Computed values

V2GdCs3O8 in P-3m1 by r²SCAN + SOC -> magnetocrystalline anisotropy constant -0.018 MJ/m³, E_MCA -0.031 meV per magnetic atom
ZrCl3 in P63/mcm by r²SCAN+D4 (remark: in its own antiferromagnetic order) -> net magnetic moment μ 0.0 μB per atom
Cu2SrBaS2F2 in P4mm by r²SCAN + SOC -> equilibrium electron-hole pair density of the undoped crystal at 900 K 6.9e+14 per cm³
MgB2C2 in Cmce, B interstitial, in the growth that favours it most by r²SCAN with HSE06 band edges (remark: further charges may be stable) -> E_f(q = +3, EF = E_VBM) 0.99 eV, E_f(q = +2, EF = E_VBM) 1.70 eV, E_f(q = +1, EF = E_VBM) 2.34 eV, E_f(q = 0, EF = E_VBM) 3.31 eV, E_f(q = -1, EF = E_VBM) 4.50 eV, E_f(q = -2, EF = E_VBM) 6.26 eV
OsCoCaO6 in P312 by r²SCAN+U -> highest ν_NQR(Co) 2.57 MHz, main component Vzz of the EFG tensor at Os -20.0 ×10²¹ V/m², Os-site field-gradient asymmetry parameter 0.13, abs(CQ) for Os 415 MHz, highest ν_NQR(Os) 208 MHz
PbI2 (0001) [4H polytype] deposited on LaNbO4 (22-1) by r²SCAN+rVV10 with HSE06 band edges (remark: this method missed its lab check) -> Ec(film) - Ec(substrate) -1.84 eV
In3Au2CuY2Ca in Amm2 by DFT-r2SCAN -> main component Vzz of the EFG tensor at Au 24.1 ×10²¹ V/m², Au-site field-gradient asymmetry parameter 0.24
Bi4PbTe7 in P-3m1, p-type transport by r²SCAN + SOC (remark: The undoped crystal's own electrons and holes change the coefficient by 10 μV/K or more up to 10¹⁹ per cm³ at 300 K, up to 10²⁰ at 600 K and up to 10²⁰ at 900 K, and the second set's often at heavier doping and lower temperature too. Those values hang on the gap, and on giving electrons and holes the same relaxation time. r2SCAN usually makes a gap too narrow. HSE06 gives these bands a gap of 0.07 eV) -> thermopower S with 1e+21 carriers/cm³ at 300 K 21 uV/K